Calculated properties

r²SCAN+rVV10 predicts that Y2Bi (P4/nmm) has a net magnetization of 0.043 T and a spin polarisation at the Fermi level of 20 %.

r2SCAN meta-GGA gives AsLa5Si2 (I4/mcm) a net magnetization of 0.094 T and a spin polarisation at the Fermi level of 37 %.

r²SCAN+rVV10 predicts that CsNp2S5 (Immm) has a net magnetization of 0.29 T.

r2SCAN meta-GGA predicts that NiPd6Zn2 (P42/mnm) has a net magnetization of 0.12 T and a spin polarisation at the Fermi level of -41 %.

r2SCAN meta-GGA predicts that MnFeCo2P2 (Pmc21) has a net magnetization of 0.90 T and a spin polarisation at the Fermi level of -31 %.

r²SCAN+U gives CuMo2O8Zn (P1) a net magnetization of 0.068 T.

r2SCAN meta-GGA predicts that AgCu2F8Ge (P-1) has a net magnetization of 0.075 T and a spin polarisation at the Fermi level of -100 %.

r²SCAN+U predicts that K3NpCl7 (Cm) has a net magnetization of 0.098 T.

r2SCAN meta-GGA gives Pd3PtTi4 (Pmmm) a net magnetization of 0.26 T and a spin polarisation at the Fermi level of 21 %.

r2SCAN meta-GGA predicts that Ra2AgF6 (Cmce) has a net magnetization of 0.075 T.

r2SCAN meta-GGA gives S6V3Zr (P6322) a net magnetization of 0.064 T and a spin polarisation at the Fermi level of 100 %.

r²SCAN+rVV10 predicts that Br4InNp (C2/c) has a net magnetization of 0.22 T.

r2SCAN meta-GGA gives CdF6NaZn (P42nm) a net magnetization of 0.098 T and a spin polarisation at the Fermi level of -100 %.

r2SCAN meta-GGA predicts that Fe5Ir (P4/mmm) has a net magnetization of 2.32 T and a spin polarisation at the Fermi level of -39 %.

r2SCAN meta-GGA predicts that BaGeIrMg2 (P4/mmm) has a net magnetization of 0.045 T and a spin polarisation at the Fermi level of 2 %.

r²SCAN+rVV10 gives Cl8Li2ReTl (P-1) a net magnetization of 0.081 T.

r2SCAN meta-GGA gives Ca2H8Pa (Immm) a net magnetization of 0.10 T and a spin polarisation at the Fermi level of 92 %.

r²SCAN+rVV10 predicts that I7Pu3Se (P3m1) has a net magnetization of 0.38 T.

r2SCAN meta-GGA predicts that Mn6CoRu (Cmmm) has a net magnetization of 0.96 T and a spin polarisation at the Fermi level of -3 %.

r2SCAN meta-GGA gives FeGeMg (P4/nmm) a net magnetization of 0.61 T and a spin polarisation at the Fermi level of -9 %.

r²SCAN+U gives BO3Ti (C2/c) a net magnetization of 0.25 T.

r2SCAN meta-GGA predicts that KS8V5 (Cm) has a net magnetization of 0.091 T.

r2SCAN meta-GGA gives Cs4KO12Pu3 (Immm) a net magnetization of 0.098 T.

r2SCAN meta-GGA gives Se4Ti2Zr (C2/m) a net magnetization of 0.14 T and a spin polarisation at the Fermi level of 30 %.